According to PBE, trigonal InGaAlN3 (No. 156) has an electron band mass of 0.13 m_e.

According to PBEsol, rhombohedral Cd2Zn3S5 (No. 160) (-3% equibiaxial strain in (11-20)) has an electron band mass of 0.15 m_e.

At the PBEsol level, monoclinic HfTi2VO8 (No. 8) (remark: doubtful: the gap is so narrow that the bands may be inverted) shows an electron band mass of 5.09 m_e.

At the optB86b-vdW level, SnSi5 (Imm2) (at 1.5 GPa) (remark: doubtful: the gap is so narrow that the bands may be inverted) shows an electron band mass of 0.27 m_e.